Computed values

1. originally bare monoclinic HfO2(-111) to which HF has been added at 0.8 per nm², recoil ejection of HfF from the surface, kick along the outward normal to the group HfF as a whole with ligands that it shared with its neighbours, which has 6 Hf-O and 1 F-Hf bonds to the surface and whose Hf lies 1.71 Å below the highest atom, 1.31 nm² cell at 0 K: RPBE on r2SCAN geometries (remark: not checked against measurements) energy cost of removing a neutral HfF group with both fragment and surface held rigid 19.63 eV
2. 2H-phase MoSe2 (P63/mmc) with 2.08% C-for-Se substitution (dopant concentration 6.7×10²⁰ cm⁻³), bulk layered crystal, periodic array of neutral dopants, at the undoped r2SCAN+rVV10 lattice, no spin-orbit coupling: LAK on r2SCAN+rVV10 geometries (remark: not checked against measurements) calculated mean energy of the in-gap impurity band above the valence band maximum 0.80 eV, calculated lower edge of the in-gap impurity band relative to the VBM 0.77 eV, calculated highest energy of the in-gap dopant band relative to the VB edge 0.84 eV, electron occupancy of the impurity band in the bandgap 0.0 %, C site-projected character of the impurity band (IB) within the bandgap 15 %, percentage of the dopant-induced band in the gap residing on the atoms next to carbon 11 %
3. amorphous In-Ga-Zn-O (In:Ga:Zn = 3:2:1), metal atom (of those within 4 Å) whose 1s level changes most at an O vacancy (charge +2): LAK on r2SCAN geometries (remark: such values missed their lab check, which had only other elements; a learned potential made the glass; some sites aren't minima in HSE06; some sites include a lasting rearrangement of the glass) average absolute ¹¹⁵In quadrupole coupling constant C_Q over 18 sites occupied by In 257 MHz, ¹¹⁵In nuclear quadrupole coupling constant C_Q (absolute value, minimum over 18 indium sites) 181 MHz, unsigned quadrupolar coupling C_Q of the ¹¹⁵In nucleus, greatest value among 18 sites where the species is In 339 MHz, 1σ scatter of absolute ¹¹⁵In C_Q values over 18 sites occupied by In 48 MHz
4. a-In-Zn-O (cation ratio In:Zn = 5:1), O atom (bonded to 4 In; 3.68 Å from the defect) at an O vacancy holding one H (charge -1; as H on metal; the missing O was bonded to 3 In; nearest metals In at 1.8 Å, In at 2.1 Å, In at 2.4 Å, In at 3.4 Å and In at 3.6 Å): r2SCAN meta-GGA (remark: such values missed their lab check; a learned potential made the glass; it may ionize in a larger cell; metals trap two of the electrons, and in HSE06 such forms are almost never as stable as charge +1) nuclear quadrupole coupling constant C_Q of ¹⁷O 1.37 MHz, EFG asymmetry parameter η 0.70
5. cleavage of the In–As bond by HF in water for the In(OH)2(H2O)-AsH2 cluster model of InAs, 6 further explicit waters, etchant at 1 mol/L, an alternative to the lowest path found, a path on which the metal first binds the new group: ωB97M-V/SMD//B3LYP-D4 (remark: this method missed its lab check; rough, as a constrained structure stands in for a saddle; the metal has fewer neighbors than in many solids, so may react far more easily than its film; the metal may hold too few waters; ωB97M-V's barriers on metals are below measured ones) free energy of activation ΔG_act (25 °C, max. rise from reactants or any prior minimum) 92.4 kJ/mol
6. amorphous In-Ga-Zn-O (In:Ga:Zn = 2:1:1), In atom (bonded to 6 O; 3.81 Å from the defect) at an O vacancy holding two H (charge 0; as two H on metals; the missing O was bonded to 1 In, 2 Ga and 1 Zn; nearest metals Ga at 1.7 Å, Zn at 1.8 Å, In at 2.2 Å, Ga at 3.1 Å and In at 3.7 Å): r2SCAN meta-GGA (remark: not checked against measurements; a learned potential made the glass; with the core hole its sign may differ) In 1s BE shift (initial state only) vs. mean In BE of the defect-free film -0.33 eV, In 1s binding energy shift without final-state effects, relative to the same atom in the absence of the defect -0.08 eV
7. titanium volume diffusion in crystalline fcc copper: r2SCAN meta-GGA (remark: this method missed its lab check) energy of substitutional Ti above the most favourable Ti configuration there 0.00 eV, ΔE(Ti_Cu–V_Cu) vs. the lowest-energy Ti configuration there 1.14 eV
8. gaseous AlMe2(CH2tBu), name: dimethyl(neopentyl)aluminium: G0W0@ωB97X-D3(BJ)//ωB97X-D3(BJ) binding energy of occupied level 1 counted down from the HOMO, degenerate levels counted once 9.4 eV
9. non-polar orthorhombic (Pbcn) HfO2 with Be on 3.12% of the cation sites and compensating vacancies on 1.56% of the O sites, clamped to the polar phase's (001) plane at 0% biaxial strain, in its own lowest orientation, one quasi-random Hf31BeO63 cell: r2SCAN+rVV10 CN_eff(Be) 3.0, d_mean(Be), bond length 1.569 angstrom, CN_eff(Hf) 5.8, d_mean(Hf), bond length 2.088 angstrom, CN_eff(O) 2.8, d_mean(O), bond length 2.065 angstrom
10. bare AlN(10-10), C atom (in C4H10Al; bonded to 3 H and C; C-C 1.55 Å) of reacted AlEt3 (split into C4H10Al (on Al and N) and C2H5 (on Al)), coverage 1.08 per nm²: r2SCAN on r2SCAN+rVV10 geometries (remark: other products may be lower) ground-state Bader charge of C -0.04 e, QTAIM charge of C in the presence of the core hole, including the hole's charge -1.11 e, adsorbate Bader electron gain in the core-hole state (overstates charge transfer) 0.14
11. clean iridium (111) surface, ordered monolayer of the phosphonic acid C12H11O3P (R-PO(OH)2 → RPO3H* + ½ H2, R = biphenyl-4-yl): optB88-vdW on rev-vdW-DF2 geometries (remark: not checked against measurements; a thicker slab probably binds a little more strongly; a small difference, which magnifies errors) reaction energy per additional molecule as coverage goes from 3.93 to 4.49 nm⁻² (negative if favourable) -0.4 eV, reaction energy per additional molecule as coverage goes from 4.49 to 5.24 nm⁻² (negative if favourable) -1.6 eV
12. platinum dialuminide (PtAl2) [Fm-3m], fluorite-type structure, under a constant hydrostatic pressure of 8 GPa, in tension along [100], other stresses relaxed, stress and strain counted from the hydrostatic state: r2SCAN meta-GGA (remark: past the first instability in r2SCAN) strain enthalpy at 25% tensile strain 241.1 meV atom⁻¹, strain enthalpy at 27.5% tensile strain 292.2 meV atom⁻¹, strain enthalpy at 30% tensile strain 348.5 meV atom⁻¹, strain enthalpy at 32.5% tensile strain 410.4 meV atom⁻¹, strain enthalpy at 35% tensile strain 477.9 meV atom⁻¹, strain enthalpy at 37.5% tensile strain 550.1 meV atom⁻¹
13. antipolar Pbca phase of HfO2 with Gd substituted on 6.25% of the cation sites and 1.56% of the O sites vacant for charge compensation, clamped to the polar phase's (001) plane at -2% biaxial strain, in its own lowest orientation, one quasi-random Hf30Gd2O63 cell: DFT-LDA (remark: not checked against measurements) min(apc, bpc, cpc) 4.896 angstrom, bpc (apc ≤ bpc ≤ cpc) 5.095 angstrom, longest edge of the pseudocubic cell 5.208 angstrom
14. isolated graphene monolayer, one impact of a neutral 25 eV F atom, incident along the normal, aimed at a point 0.1 Å from the highest C atom, on a line that passes 0.10 Å from C at the top and 1.36 Å from C at the top, slab at 0 K, at the moment of the greatest force on the projectile: RPBE on r2SCAN geometries (remark: not checked against measurements; one trajectory, not a mean) PE vs. resting slab + distant projectile 14.76 eV
15. monoclinic zirconia [P2_1/c], complex of zirconium-site lanthanum and zirconium-site niobium, charge +1, spin 1/2, about C1 symmetry, nucleus: Zr with 7 O at 2.03 to 2.51 Å, 2.51 Å from the atom with the most spin: DD-PBE0 on HSE06 geometries (remark: a lower, rearranged state exists; the isotropic part is numerically unsure by about 3 MHz; the isotropic part lacks core polarization) isotropic ⁹¹Zr HFCC 12.7 MHz
16. gallium nitride (GaN), complex of gallium-site manganese and gallium-site zinc, charge -1, spin 2, about Cs symmetry, nucleus: Mn with 4 N at 1.89 to 2.01 Å, part of the defect and with the most spin: HSE06 hybrid DFT (remark: not checked against measurements; the sign means little, as η is near 1) ⁵⁵Mn NQCC (eQV_zz/h) 47.6 MHz, EFG asymmetry parameter η 0.99